trigonal Ag2KRbTe2 (P-3m1)
functional: DFT-r2SCAN
lowest ω_opt(Γ) (< 0 if imaginary): 37.44 cm-1
orientation-averaged phonon thermal conductivity at 300 K: 1.301 W m⁻¹ K⁻¹
lattice thermal conductivity κ⊥ (normal to c) at 300 K: 1.644 W m⁻¹ K⁻¹
c-axis κ_lat at 300 K: 0.615 W m⁻¹ K⁻¹
mean phonon thermal conductivity κph at 300 K, excluding phonon-isotope scattering: 1.308 W m⁻¹ K⁻¹

hexagonal C2SV4Zn (P-6m2)
functional: DFT-PBEsol
mean density of states in a window of roughly ±0.2 eV centred on EF: 0.679 states/eV per atom
Hill-averaged shear modulus GH: 124.8 GPa
aggregate Young's modulus Y (VRH): 306.6 GPa
c11: 366.1 GPa
c12: 85.07 GPa
c13: 126.2 GPa

monoclinic Al5Ru3 (P2/m)
functional: DFT-HSE06
atomic volume: 15.2 Å³/atom

tetragonal Al4CuNiRh6 (I4/mmm), under biaxial strain of -1.5% in the (100) plane
functional: DFT-r2SCAN
lowest ω_opt(Γ) (< 0 if imaginary): 83.46 cm-1

VTaO4 (F222)
functional: HISS
remark: not the ground state
total magnetic moment per atom: 0.00 μ_B/atom

cubic Al2OY6 (Fm-3m)
functional: DFT-r2SCAN
remark: doubtful: the average over energy may be far from the value at the Fermi level itself, and can even change the other way
mean density of states in a window of roughly ±0.2 eV centred on EF: 0.868 states/eV per atom

hexagonal Sc3Si5 (P-62m)
functional: LAK
atomic volume: 16.8 Å³/atom

monoclinic Ag2CdS2Se2Sn (C2)
functional: DFT-r2SCAN
hole conductivity effective mass (directional harmonic mean): 0.218 mₑ

tetragonal Rh2ScZr (P4/mmm)
functional: MACE-MPA-0 (machine-learned potential)
lowest ω_opt(Γ) (< 0 if imaginary): 100.8 cm-1

C15 Cr2Ta, under biaxial strain of +0.75% in the (111) plane
functional: DFT-r2SCAN
cell length a: 6.911 angstrom
density: 11.47 g/cc
average distance from each atom to its closest neighbor: 2.569 angstrom
min. Ta–1NN distance: 2.845 angstrom
d_max from Ta to its first coordination shell: 3.001 angstrom
εzz (z normal to the (111) plane): -0.753 %
experiment: unstrained Cr2Ta (low-temperature, MgCu2 type, Fd-3m): a = 6.961 Å; unstrained Cr2Ta (phase not stated): density = 11.23 g/cm³ (X-ray density)

Rb2Li2SnO4 (C2/m)
functional: DFT-PBEsol
static k value: 11.0

tetragonal NiRh2Sc (P4/mmm)
functional: DFT (LDA)
mean density of states in a window of roughly ±0.2 eV centred on EF: 1.040 states/eV per atom
average electron speed at the Fermi level: 3.486 10⁵ m/s